Computed values

compound	symmetry	functional	remark	mean electron mass [electron masses]
ScSiTe3	No. 162	r2SCAN+rVV10	-	0.51
Mg2Hg4Se3S3	No. 1	SOGGA	doubtful: the gap is so narrow that the bands may be inverted	0.05